r2SCAN predicts that Ni2Cu3Al3 (space group P-62m) has a calculated band gap of 0.0 eV.
mBJ gives LuScCu2O2SeS (space group Imm2) a calculated band gap of 1.9 eV.
HSE06 predicts that the (110) surface of SrSc4Zn5 (space group P4/mmm) (4.8 Å film) has a calculated band gap of 0.0 eV.
HSE06 gives LiAuBr2 (space group R-3m) a calculated band gap of 3.8 eV.
sX-LDA predicts that ordered In0.4Al0.6P0.8Sb0.2 (space group R3m) has a calculated band gap of 0.8 eV.
LDA gives scandium monotelluride (space group P4/nmm) a calculated band gap of 0.0 eV.
r2SCAN gives a thin film exposing the (110) face of Ca2Pd2In3 (roughly 8 angstroms thick, using the ordered phase's crystallographic axes, outermost calcium atoms replaced by barium) a calculated band gap of 0.0 eV.
HSE06 gives a (0001) film of MnPt2Ni9 (about 12 Å thick ({111} on the underlying cubic axes), with Co for the outermost Ni) a calculated band gap of 0.0 eV.